Computed values

Calculations on a free-standing (100) film of 6 cation layers cut from polar orthorhombic (Pca21) HfO2 (polar axis c, 1×2 cell, bare, doped with 1 Nb for Hf and 1 N for O per 51 Å² cell, dopants in the second cation layer) with r²SCAN+rVV10 (remark: not checked against measurements; the doped film is only metastable) yield a mean change on doping in the bond vectors of cation layer 1 (counted from the face near the dopants) of 0.08 Å, a mean change on doping in the bond vectors of cation layer 2 (counted from the face near the dopants) of 0.11 Å, a mean change on doping in the bond vectors of cation layer 3 (counted from the face near the dopants) of 0.04 Å, a mean change on doping in the bond vectors of cation layer 4 (counted from the face near the dopants) of 0.01 Å, a mean change on doping in the bond vectors of cation layer 5 (counted from the face near the dopants) of 0.01 Å and a mean change on doping in the bond vectors of cation layer 6 (counted from the face near the dopants) of 0.00 Å.
With LC-ωPBE-D3(BJ)/SMD//B3LYP-D4, we obtain for the aqueous cleavage of the Ta-O bond of TaO(OH)2-OTaO(OH)2 (a cluster model of Ta2O5) by H3PO4 (1 further explicit water, etchant at 1 mol/L, an alternative to the lowest path found, a path on which the metal first binds the new group) (remark: this method missed its lab check; the metal has fewer neighbors than in many solids, so may react far more easily than its film; the metal may hold too few waters; ωB97M-V's barriers on metals are below measured ones; forms with a further bridge, which can be much lower, were left out) a Gibbs energy barrier at 25 °C (largest rise from the reactants or any minimum reached first) of 69.3 kJ/mol.
Calculations on BAs [#216] (pure shear stress on the (111) plane in the [11̄0] direction) with r²SCAN yield a shortest B-As distance (among the unstrained crystal's neighbours, at the highest stress) of 2.02 Å and a longest B-As distance (among the unstrained crystal's neighbours, at the highest stress) of 2.20 Å.
Calculations on an O atom (bonded to 1 In and 3 Zn; 3.30 Å from the defect) at interstitial H (charge -1; as a hydroxyl; nearest metals Zn at 2.5 Å, Zn at 2.6 Å, Zn at 2.6 Å, Ga at 2.7 Å and In at 2.7 Å) in amorphous phase of In-Ga-Zn-O with 2:1:3 cation stoichiometry with r²SCAN (remark: such values missed their lab check; a learned potential made the glass; it may ionize in a larger cell; metals trap two of the electrons, and in HSE06 such forms are almost never as stable as charge +1; the sign means little, as η is near 1) yield a quadrupole coupling C_Q of ¹⁷O of -2.08 MHz and a field-gradient asymmetry η of 0.98.
Calculations on amorphous Si2N2O with 1.7 NH2, 3.4 OH and 3.4 NH per nm², after replacing 3.4 OH per nm² by Br (lateral cell area of 1.18 nm²) with rev-vdW-DF2//r²SCAN+rVV10 (remark: one patch of a glass that a learned potential made; the starting surface has a lower form) yield a shift of the vacuum level from the unmodified surface (against the potential deep in the slab) of 0.22 eV.
With LC-ωPBE-D3(BJ)/SMD//B3LYP-D4, we obtain for the OH⁻-mediated breaking of the Si–H bond of SiH(NH₂)₂–H in water (cluster model for H-rich nitride or polysilazane) (associative pathway, 3 additional explicit waters, etchant concentration 1 mol/L) (remark: this method missed its lab check) a Gibbs energy of the reactant complex relative to the separated reactants (25 °C) of 34.6 kJ/mol, a Gibbs energy of the first transition state relative to the separated reactants (Si-O forms and H transfer, 25 °C) of 62.2 kJ/mol, a Gibbs energy of the first intermediate relative to the separated reactants (adduct, 25 °C) of 30.2 kJ/mol, a Gibbs energy of the second transition state relative to the separated reactants (Si-H breaks, 25 °C) of 59.2 kJ/mol, a Gibbs energy of the second intermediate relative to the separated reactants (with the bond broken and a new group on the center, 25 °C) of 17.4 kJ/mol and a Gibbs energy of the third transition state relative to the separated reactants (H transfer, 25 °C) of 28.8 kJ/mol.
With r²SCAN+rVV10, we obtain for the reaction SiCl4 → SiCl3* + Cl* (dissociative adsorption) on adsorbate-free Ir(111) (1.02 nm² slab cell) (remark: this method missed its lab check on barriers) an activation barrier (from the adsorbed state) of 0.01 eV, a transition-state energy (relative to the separated reactants) of -1.07 eV, a reverse barrier of 1.00 eV and an overall barrier (largest rise from any state to a later one) of 0.01 eV.
With PBEsol, we obtain for polar orthorhombic (Pca21) Hf0.5Zr0.5O2 with Lu on 6.25% of the cation sites and compensating vacancies on 1.56% of the O sites ((001) film at +2% biaxial strain, one quasi-random Hf15Zr15Lu2O63 cell, uniform polarization reversal with the polar and spacer layers swapping roles) (remark: the same calculation in r2SCAN+rVV10 missed its lab check; real films switch at far lower fields) an intrinsic coercive field from the path's steepest slope (forward) of 30.8 MV/cm and an intrinsic coercive field from the path's steepest slope (backward) of 25.8 MV/cm.
With rev-vdW-DF2, we obtain for the reaction RhCp(CO)2* → RhCp(CO)* + CO* on Rh(211) precovered with 7.9 O per nm² (simulation cell of 1.78 nm² in the surface plane) (remark: this method missed its lab check on clean surfaces' barriers; the barrier may be too high, as the path starts above the reactants' lowest state; the layer rearranges into a higher form than its reference, and a lower one may exist) an energy of the transition state relative to the gas-phase reactant of -1.61 eV and an energy of the transition state less that on the clean surface, both relative to the gas of 3.00 eV.
With r²SCAN+rVV10, we obtain for the band of the antisymmetric N-H stretch of hydrogen-bonded NH2 bonded to Si (6 modes per cell) at the reacting site before the step N-H* + HfCl4 → N-HfCl3* + HCl on β-Si3N4(10-10) with 4.5 NH2 and 4.5 NH per nm² (1.3 nm² cell) (remark: such values missed their lab check in r2SCAN+rVV10) a harmonic wavenumber (intensity-weighted mean) of 3532 cm-1 and a harmonic wavenumber with D in place of H of 2597 cm-1.
With r²SCAN, we obtain for H_i near the SiO₂/4H-SiC(112̄0) interface (depth 2.2 Å in amorphous SiO₂ measured from interface 1, bonds to 1 O in the +1 charge state and to 1 O in the -1 state, Fermi energy at the VBM of 4H-SiC, referenced to molecular H₂) (remark: one site in one model; the H stays a proton, with its electrons on the stack's own atoms; its depth differs with its charge; not checked against measurements) a formation energy (charge -1) of 1.14 eV.
With r²SCAN on r²SCAN+rVV10 geometries, we obtain for a C atom (bonded to 3 H and C; 2.5 Å above the adsorbate-free surface's top heavy atom) of intact adsorbed acetylacetone (enol) on hydroxylated (001) surface of monoclinic HfO₂ with 7.6 bridging OH groups per nm² (coverage = 0.95/nm2) (remark: at best metastable, as a reacted form is lower) a Bader charge of C (ground state) of -0.01 e, a Bader charge of C (with the core hole, counting its charge) of -1.14 e and an adsorbate's gain of Bader electrons with the core hole (which overstates the charge transfer) of 0.10.
Calculations on an S atom (bonded to H and C, and to Al of the surface; donating an H bond to O) of intact adsorbed EtSH on bare α-Al2O3(1-102) (coverage 0.82 per nm²) with HSE06 ΔSCF on r²SCAN+rVV10 geometries (remark: its lab check passed, but had no case like this; at best metastable, as a reacted form is lower) yield a core-level S 2p3/2 binding energy (from the vacuum level of the adsorbate-free surface, calibrated to one measured line) of 168.86 eV.
Calculations on the loss of one O atom from adsorbed MoOF₄ to the Mo(110) surface, leaving MoF₄* and O*, at a CH₃ precoverage of 7.1 per nm² (simulation cell of 1.12 nm² in the surface plane) with harmonic transition-state theory on RPBE//rev-vdW-DF2 (remark: the layer rearranges into a higher form than its reference, and a lower one may exist; any barrier to entering the layer is left out; may be too fast, as any rise to the separated fragments isn't counted) yield a log10 of the reaction probability per collision from the gas (300 °C, if the layer doesn't block it) of -14.3.
With PBEsol on HSE06 geometries, we obtain for the Au_Si–Crᵢ pair in Si (charge +1, spin 1, about C3v symmetry, nucleus: Si with 4 Si at 2.36 Å, 6.1 Å from the atom with the most spin, mean of 6 alike) (remark: may be spin-contaminated) a net spin on the atom (in its Voronoi cell) of -0.016 electrons.
Calculations on the loss of one N atom from adsorbed N₂O to the Ru(0001) surface, leaving NO* and N*, at a C₂H₅ precoverage of 4.9 per nm² (simulation cell of 1.02 nm² in the surface plane) with rev-vdW-DF2 (remark: the layer has a lower arrangement that the search missed; the layer rearranges into a higher form than its reference, and a lower one may exist; the search may have missed a lower arrangement of the layer) yield a N-N distance in the transition state (breaking bond) of 1.70 Å, a magnitude of the transition state's imaginary frequency (rigid slab) of 277 cm-1, a net Bader charge on the adsorbate in the transition state of -1.29 e and a zero-point correction to the forward barrier of -0.02 eV.
Calculations on randomly placed Al atoms on Sc sites in Sc₂Al [#194] (9% of Sc sites, equivalent to 5.9 per 100 total lattice sites) with PBEsol yield a density of 3.11 g/cm³ and a volume change from the perfect crystal with as many sites (uncertain by 0.5 points or more) of -2.0 %.
With B2GP-PLYP-D3(BJ)//ωB97X-D3(BJ), we obtain for the gas-phase dissociative electron attachment e⁻ + BMe2(CH2Ph) → BMe2 + CH2Ph⁻ (remark: not checked against measurements) a thermochemical threshold energy at 0 K of 3.00 eV.
Calculations on Si on Al's site next to Zr on Al's site in wurtzite AlN [P63mc] (charge +1, spin 1/2, about C1 symmetry, nucleus: N with 3 Al at 1.86 to 1.88 Å and 1 Zr at 2.20 Å, 2.2 Å from the atom with the most spin) with r²SCAN on HSE06 geometries (remark: in a test radical the isotropic part was over 25% off the all-electron value) yield an isotropic ¹⁴N hyperfine coupling a of -0.08 MHz and an axial ¹⁴N hyperfine coupling b (A∥ = a + 2b) of 1.48 MHz.
With r²SCAN, we obtain for an In atom (bonded to 5 O; 3.50 Å from the defect) at an O vacancy holding one H (charge -1; as H on metal; the missing O was bonded to 4 In; nearest metals In at 1.9 Å, In at 1.9 Å, In at 2.2 Å, In at 2.7 Å and In at 3.9 Å) in amorphous phase of In-Ga-Zn-O with 4:1:1 cation stoichiometry (remark: not checked against measurements; a learned potential made the glass; it may ionize in a larger cell; metals trap two of the electrons, and in HSE06 such forms are almost never as stable as charge +1; without the cell's charged background, about 0.2 eV higher per unit of positive charge; with the core hole its sign may differ) an initial-state In 1s binding-energy shift (relative to its element's mean in the defect-free film) of -0.12 eV and an initial-state In 1s binding-energy shift (relative to the same atom without the defect) of 0.04 eV.
With HSE06 on r²SCAN geometries, we obtain for an O atom (bonded to 2 In and 1 Ga; 1.64 Å from the defect) at an O vacancy holding two H (charge +2; as one H on metal and a hydroxyl; the missing O was bonded to 1 In and 2 Ga; nearest metals Ga at 1.9 Å, In at 2.2 Å, Ga at 2.5 Å, Ga at 2.8 Å and Ga at 3.6 Å) in a-In-Ga-O (cation ratio In:Ga = 1:2) (remark: such values missed their lab check; a learned potential made the glass) a quadrupole coupling C_Q of ¹⁷O of -3.50 MHz.
Calculations on the Al_Si–O_C pair in 4H-SiC (lowest-energy configuration for each charge state) with HSE06 (remark: not checked against measurements) yield a change in formation energy at a hydrostatic volume change of -1.5% (charge +1, Fermi level at the valence band top) of 23 meV, a change in formation energy at a hydrostatic volume change of +1.5% (charge +1, Fermi level at the valence band top) of -24 meV, a change in formation energy at -2% biaxial strain in the (001) plane (charge +1, Fermi level at the valence band top) of 138 meV, a change in formation energy at +2% biaxial strain in the (001) plane (charge +1, Fermi level at the valence band top) of -11 meV, a change in formation energy at -1% strain under uniaxial stress along [100] in the most favourable orientation (charge +1, Fermi level at the valence band top) of 79 meV and a change in formation energy at +1% strain under uniaxial stress along [100] in the most favourable orientation (charge +1, Fermi level at the valence band top) of 17 meV.
With PBE0-D3(BJ)//ωB97X-D3(BJ), we obtain for the gas-phase protolysis HfF4 + H2O2 → Hf(OOH)F3 + HF (remark: the same calculation in ωB97M-V missed its lab check on transition metals' reaction enthalpies) a reaction enthalpy at 298 K of 30.6 kJ/mol.
With rev-vdW-DF2, we obtain for C₂H₄ adsorbed on the Si-terminated NiSi₂(111) surface precovered with 15.6 Si atoms/nm² (simulation cell of 1.15 nm² in the surface plane) (remark: the surface itself rearranges; the layer rearranges into a lower form than its reference) a shortest bond from adsorbate C to surface Si of 1.93 Å, a C-H bond length within the adsorbate of 1.10 Å and a C-C bond length within the adsorbate of 1.56 Å.
With rev-vdW-DF2, we obtain for an ordered monolayer of the carboxylic acid C8H8O2 (R-COOH → RCOO* + H*, R = benzyl, H* on a surface anion) on clean (1̄11) surface of monoclinic ZrO₂ (coverage 4.51 molecules nm⁻², 2 per surface cell) (remark: this kind of calculation missed its lab check) a monolayer thickness (from the uncoated surface's top atom to the molecules', not counting H) of 6.9 Å.
Calculations on Na on In's site in zinc-blende InP [F-43m] (charge -1, spin 1/2, about C3v symmetry, nucleus: Na with 4 P at 2.66 to 2.79 Å, part of the defect, 2.79 Å from the atom with the most spin) with PBEsol on HSE06 geometries (remark: the isotropic part lacks core polarization) yield an isotropic ²³Na hyperfine coupling a of -1.50 MHz and an axial ²³Na hyperfine coupling b (A∥ = a + 2b) of 4.99 MHz.
With LDA, we obtain for polar orthorhombic (Pca21) ZrO2 with Sc on 3.12% of the cation sites and V on 3.12% of the cation sites (stress-free, one quasi-random Zr30ScVO64 cell, uniform polarization reversal with the polar and spacer layers swapping roles) (remark: not checked against measurements) a switching barrier of 27.8 meV per formula unit, an energy of the reversed state relative to the start, with the dopants left in place of -0.8 meV per formula unit and a spontaneous polarization (half the charge switched along c) of 52.9 μC/cm².
With PBEsol, we obtain for the band of the Si-O stretch of OH bonded to Si (3 modes per cell) at the reacting site after the step O-HfCl3* + MeNH2 → O-HfCl2(NHMe)* + HCl (earlier: HfCl4 binds at O-H and loses Cl as HCl) on α-cristobalite SiO₂(101) surface with 4.9 single silanol groups per nm² (lateral cell size 1.6 nm²) (remark: such values missed their lab check in r2SCAN+rVV10; another conformer than in r2SCAN+rVV10; the product may have lower forms) a harmonic wavenumber (intensity-weighted mean) of 956 cm-1.
Calculations on an In atom (bonded to 5 O; 3.95 Å from the defect) at an O vacancy (charge 0; the missing O was bonded to 2 Ga and 1 Zn; nearest metals Ga at 1.5 Å, Ga at 1.5 Å, Zn at 2.0 Å, Ga at 2.9 Å and Zn at 3.5 Å) in amorphous phase of In-Ga-Zn-O with 1:3:2 cation stoichiometry with r²SCAN (remark: such values missed their lab check, which had only other elements; a learned potential made the glass) yield a quadrupole coupling C_Q of ¹¹⁵In of 271 MHz and a field-gradient asymmetry η of 0.45.
With HSE06 on r²SCAN geometries, we obtain for a Zn atom (bonded to 4 O; 3.48 Å from the defect) at an O vacancy holding one H (charge +1; as H on metal; the missing O was bonded to 2 Ga and 2 Zn; nearest metals Ga at 2.2 Å, Zn at 2.4 Å, Ga at 2.4 Å, Zn at 2.6 Å and Ga at 3.5 Å) in amorphous Ga-Zn oxide (Ga:Zn = 2:1) (remark: such values missed their lab check; a learned potential made the glass) a quadrupole coupling C_Q of ⁶⁷Zn of 29.6 MHz.
With r²SCAN+rVV10, we obtain for La,P-codoped polar orthorhombic Hf₀.₅Zr₀.₅O₂ (Pca2₁) with 3.12% La and 3.12% P on the cation sites (cell and ions relaxed to zero stress, single Hf₁₅Zr₁₅LaPO₆₄ SQS cell) (remark: not checked against measurements) a Hill bulk modulus of 202 GPa and a Hill shear modulus of 99 GPa.
With ωB97M-V/SMD//B3LYP-D4, we obtain for the aqueous cleavage of the Si-O bond of Si(OSiH3)(OH)2-OSiH3 (a cluster model of SiO2) by HF2⁻ (2 further explicit waters, etchant at 1 mol/L, associative path) (remark: this method missed its lab check) a gas-phase electronic part of the Gibbs energy barrier at 25 °C of -97.2 kJ/mol, a continuum solvation part of the Gibbs energy barrier at 25 °C of 74.7 kJ/mol, a zero-point part of the Gibbs energy barrier at 25 °C of 12.7 kJ/mol, a thermal enthalpy part of the Gibbs energy barrier at 25 °C of -0.3 kJ/mol and an entropic (-TΔS) part of the Gibbs energy barrier at 25 °C of 53.4 kJ/mol.